Calculated properties

monoclinic As$_{2}$Te$_{3}$, interstitial Au (Au$_{i}$)
functional: r2SCAN+rVV10
remark: this charge state isn't settled
minimum Au–As interatomic distance in charge state +1: 2.56 Å
minimum Au–As interatomic distance in charge state -1: 2.51 Å